When ordered W0.5Mo0.5IBr2 (space group C2/m, No. 12) is calculated with r2SCAN+U, the largest atomic moment is 2.28 μB, the magnetisation is 0.00 T and the lead of parallel spins over the best other order is -129 meV per magnetic atom.
We ran r2SCAN meta-GGA on intermetallic MgTl3 (space group Pm-3m, No. 221) and found that its density is 9.76 g/cm³, its energy above competing phases is 65 meV/atom, its cohesive energy is 1.94 eV/atom and its states at Fermi level is 0.47 per eV per atom.
When NaBeAs (space group P-6m2) is calculated with r2SCAN+rVV10, the formation energy is -0.5 eV/atom.
When Ba3Mn4As2P4 (space group Pmm2, No. 25) (transition: Néel) is calculated with r2SCAN fit to orders, the Curie-Weiss temperature by the fit to orders is -2579 K.
We ran r2SCAN+U on lithium magnesium manganese oxide (LiMg2MnO4) (space group P4/mmm, No. 123) and found that its formation energy is -2.5 eV/atom.
When cinnabar (HgS) (space group P3121, No. 152) is calculated with HSE06 hybrid DFT, the computed band gap is 2.4 eV. In the lab, it shows a band gap of 2.1 eV (red HgS).
When TiCl2 (space group P-3m1) is calculated with rev-vdW-DF2, the net magnetic moment is 0.0 μB/atom.
When ordered K0.5Na1.5P3 (space group Fmm2, No. 42) is calculated with r2SCAN+rVV10, the formation energy is -0.4 eV/atom.
We ran r2SCAN meta-GGA on hafnium carbide (HfC) (space group P-3m1, No. 164) and found that its formation energy is -1.0 eV/atom. In the lab, HfC (NaCl-type, Fm-3m) shows a formation enthalpy of -208 kJ/mol, or -1.08 eV/atom.
We ran r2SCAN meta-GGA on strontium lutetium oxide (SrLu2O4) (space group Cmcm, No. 63) and found that its density is 8.39 g/cm³, its energy above competing phases is 33 meV/atom and its cohesive energy is 6.68 eV/atom.
When intermetallic Ni2MoGa (space group I4/mmm, No. 139) is calculated with DFT (PBE), the volume is 13 Å³/atom.
When scandium aluminum oxide (Sc3AlO6) (space group R3, No. 146) is calculated with r2SCANh, the volume is 11 Å³/atom.